When a neutral silver monovacancy (V_Ag) (site 1 of 2) in orthorhombic Ag3BiSe4 (space group Pmn21) (periodic cell with 32 atoms) is calculated with DFT-r2SCAN, the mean outward shift of the defect site's first shell of neighbours is -0.331 Å and the largest shift of a host atom is 1.030 Å.
When a freestanding sheet of monoclinic TiSn4S9Se (space group Cm) (layer count 1) is calculated with r2SCAN+D3(BJ), the ionization energy is 6.41 eV.
We ran HISS on a neutral gallium monovacancy (V_Ga) (9-fold site) in hexagonal SrPt6Ga4 (space group P-6m2) (periodic cell with 33 atoms) and found that its density of states within about 0.4 eV of the Fermi level is 0.211 states/eV per atom.
When rhombohedral PtCoO2 (space group R-3m) is calculated with DFT (LDA), the density of states within about 0.4 eV of the Fermi level is 0.285 states/eV per atom.
When a neutral Se-on-S antisite (site 2 of 5) in HgZn6S5Se2 (space group R3m) (42-atom cell, from the pure elements) is calculated with DFT-HSE06 (remark: doubtful: it includes the strain energy of another functional's geometry), the formation energy is 0.24 eV.
We ran DFT-r2SCAN on H substituting for O (1-fold site) in tetragonal PbTiO3 (space group P4mm) (1 in 18) and found that its lattice constant a is 3.912 Å, its lattice constant c is 4.142 Å, its mean distance from the doped site to its nearest neighbour is 1.941 Å and its change in volume per atom is -4.299 %.
We ran SOGGA on YScGa (space group P4/nmm) and found that its density of states within about 0.2 eV of the Fermi level is 1.534 states/eV per atom.
We ran DFT-PBEsol on substitutional manganese on the molybdenum site (Mn_Mo) in Chevrel-phase Mo3Te4 (1 in every 12 substituted) and found that its substitution energy is 0.09 eV.
We ran DFT-HSE06 on the (11-20) surface of CuFeSb (space group R3m) (8.1 Å film) and found that its computed band gap is 0.00 eV.
We ran DFT-HSE06 on substitutional carbon on the nitrogen site (C_N) (next to 6 Nb) in hexagonal HfTa2Nb3N6 (space group P-6m2) (1 in every 24 substituted) and found that its density of states within about 0.4 eV of the Fermi level is 0.182 states/eV per atom.
We ran DFT-r2SCAN on a (010) thin film of LaRu2B2 (thickness ≈ 9 Å, Ce substituted for the outermost La) and found that its net magnetic moment is 0.13 μB/atom.
We ran DFT-HSE06 on NiS6F2 (space group C2/m) (remark: not the ground state) and found that its largest spin moment on one atom is 1.723 μB.
We ran rVV10 on a freestanding sheet of monoclinic NbSn2S6 (space group C2/m) (layer count 1) and found that its computed band gap is 0.00 eV.
We ran DFT-HSE06 on rhombohedral Pd2NiSn4 (space group R-3m) and found that its density of states within about 0.4 eV of the Fermi level is 0.297 states/eV per atom.
We ran DFT-HSE06 on the (001) surface plane of tetragonal Ra2GeO4 (space group I4/mmm) (film 20.0 angstroms in thickness) and found that its electron affinity is 0.66 eV.
When orthorhombic Ca3Ga2Ge2 (space group Immm) is calculated with MACE-MPA-0 (machine-learned potential) (remark: without LO-TO splitting), the highest zone-center phonon frequency is 236 cm-1.
When tetragonal Mg2Sc3Ag (space group P4/mmm) is calculated with DFT (LDA), the density of states within about 0.4 eV of the Fermi level is 1.133 states/eV per atom.
We ran DFT-HSE06 on the (11-20) surface plane of rhombohedral Zr2W2C3 (space group R-3m) (film 6.3 angstroms in thickness) and found that its computed band gap is 0.00 eV.
When the (100) surface of RhAg2Zn5 (space group I4/mmm) (5.9 Å film) is calculated with DFT (LDA), the work function is 4.31 eV.
When InGaSe2 (space group Pmm2) is calculated with HSE06+D3, the volume is 27.7 Å³/atom.
We ran OFR2 on trigonal Ba3SrTaNbO9 (space group P3m1) and found that its hole mass (harmonic mean over directions) is 1.831 m_e.
We ran DFT (LDA) on substitutional titanium on the vanadium site (Ti_V) (site 1 of 3) in monoclinic V3GaO8 (space group Cm) (dopant: Ti, 16.7%) and found that its net spin moment of the cell is 2.98 μB and its largest spin moment on one atom is 0.879 μB.
We ran WC on the (110) surface plane of tetragonal FePt2Zn (space group P4/mmm) (film 7.8 angstroms in thickness) and found that its net magnetic moment is 0.86 μB/atom.
When cubic W4Ta7Mo5 (space group P-43m) is calculated with DFT-PBEsol, the density of states within about 0.4 eV of the Fermi level is 0.627 states/eV per atom and the energy of mixing from WMo3 and WTa3 in the Fm-3m structure is -116.7 meV/atom.
We ran DFT-HSE06 on the (110) surface plane of tetragonal CrRu5Si4 (space group P4/mmm) (film 8.2 angstroms in thickness) (remark: not the ground state) and found that its computed band gap is 0.00 eV.
When a neutral He interstitial in Cd4Al6O12S (space group I-43m) (46-atom cell) is calculated with DFT-r2SCAN, the largest shift of a host atom is 0.095 Å.
We ran DFT-PBEsol on the (110) surface plane of tetragonal ordered Mg0.5Zn0.5Sc (space group P4/mmm) (film 9.4 angstroms in thickness) and found that its computed band gap is 0.00 eV.
We ran MS-PBEl on the (100) surface plane of monoclinic ordered Zr0.5Ti0.5Sb (space group P21) (film 11.0 angstroms in thickness) and found that its density of states within about 0.2 eV of the Fermi level is 0.608 states/eV per atom.
We ran DFT-PBEsol on a neutral H interstitial in CaCr2Se4 (space group P2/m) (28-atom cell) (remark: doubtful: the moment doesn't fit the electron count, so bands are partly filled on this k-mesh) and found that its net spin moment of the cell is 23.93 μB and its largest spin moment on one atom is 2.923 μB.
When a neutral boron monovacancy (V_B) in cubic Fe3Ni20B6 (space group Fm-3m) (periodic cell with 29 atoms) is calculated with DFT-r2SCAN, the density of states within about 0.4 eV of the Fermi level is 0.752 states/eV per atom, the spin polarisation near the Fermi level is -41.88 %, the net spin moment of the cell is 15.98 μB and the largest spin moment on one atom is 3.400 μB.
When tetragonal Nb3Ru4Cu (space group I4/mmm) is calculated with DFT-PBEsol, the formation energy is -0.21 eV/atom.
We ran DFT-PBEsol on Cr substituting for W (4-fold site) in La2W3O12 (space group C2/c) (1 in 6) and found that its substitution energy is 1.59 eV.